Computed values

the RPA on the spins' coupling (on r2SCAN+U's orbitals) predicts that Fe<sub>3</sub>ScO<sub>6</sub> [C2/c] has an E<sub>AFM</sub> − E<sub>FM</sub> (RPA) of -229 meV per magnetic atom.

r2SCAN+rVV10 gives GaS2 [Aea2] a crystal density of 3.35 g/cm³, a ΔE vs. competing phases of 91 meV per atom and a cohesive energy E<sub>c</sub> of 3.65 eV/atom.

r²SCAN predicts that Fe<sub>3</sub>RhAl<sub>4</sub> [P4/mmm] has a shear modulus G of 91 GPa and a Young's modulus of elasticity of 227 GPa.

r²SCAN predicts that B2 HfOs has a total magnetic moment per atom of 0.0 Bohr magnetons per atom.

r2SCAN+U gives BaCaTiF7 [P21/c] a formation energy of -4.0 eV/atom.

r²SCAN gives the (131) facet of LiCN [Cmcm] a surface energy per unit area of 0.6 J/m².

r²SCAN predicts that Mn22RuB6 [Cm] has an average volume per atom of 11 Å3/atom.

r2SCAN+rVV10 gives In<sub>2</sub>S<sub>3</sub> [R3m] a theoretical E<sub>g</sub> of 1.6 eV. In the lab, In2S3 (I41/amd) shows a band gap of 1.96 eV.

r²SCAN predicts that Co<sub>2</sub>Al<sub>3</sub> [I4/mmm] has a crystal density of 5.42 g/cm³, a ΔE vs. competing phases of 19 meV per atom, a cohesive energy E<sub>c</sub> of 4.50 eV/atom and a DOS at E<sub>F</sub> of 0.24 per eV per atom.

r²SCAN predicts that La2O3 [Pbcn] has a shear modulus G of 45 GPa and a Young's modulus of elasticity of 121 GPa.

r²SCAN gives Hf2GeO6 [C2/c] an average volume per atom of 11 Å3/atom.

r²SCAN predicts that the (111) surface of Fe2Co4AlSi [P4/mmm] has a surface energy per unit area of 2.8 J/m².

r²SCAN gives Na<sub>2</sub>Mg<sub>3</sub>Pb<sub>2</sub> [C2/m] a formation energy of -0.2 eV/atom.

r²SCAN predicts that Sr<sub>2</sub>Co<sub>2</sub>ScN<sub>3</sub> [C2/m] has a largest atom-resolved magnetic moment of 1.49 μB, a net magnetization of 0.00 T and an energy advantage of parallel spin alignment over the best alternative arrangement of -175 meV per magnetic atom.

r²SCAN gives Rb5ZnGeBr3 [C2/c] an average volume per atom of 40 Å3/atom.

r²SCAN gives Ga5TiO4 [P21/c] an average volume per atom of 14 Å3/atom.

r²SCAN predicts that TiIrCu<sub>2</sub> [P4/nmm] has a total magnetic moment per atom of 0.0 Bohr magnetons per atom.

GGA-PBEsol predicts that Nb2PdSn2 [Pbcm] has a total magnetic moment per atom of 0.0 Bohr magnetons per atom.

r²SCAN gives the (100) facet of Ti<sub>2</sub>Mn<sub>3</sub>CoGa<sub>2</sub> [Pn-3m] a surface energy per unit area of 1.8 J/m².

r²SCAN predicts that ordered In<sub>0.5</sub>Ga<sub>1.5</sub>O<sub>3</sub> [Cm] has a crystal density of 5.97 g/cm³, a ΔE vs. competing phases of 96 meV per atom and a cohesive energy E<sub>c</sub> of 4.73 eV/atom.

r²SCAN predicts that the (221) facet of L12 NbRh<sub>3</sub> has an E<sub>vac</sub> − E<sub>F</sub> of 4.5 eV.

HSE gives CaGd<sub>2</sub>O<sub>4</sub> [Fd-3m] a theoretical E<sub>g</sub> of 5.4 eV.

r2SCAN+rVV10 gives NiPtS<sub>2</sub> [Pmna] an average volume per atom of 17 Å3/atom.

r2SCAN+U predicts that Fe<sub>32</sub>O<sub>35</sub> [P1] has a shear modulus G of 56 GPa and a Young's modulus of elasticity of 149 GPa.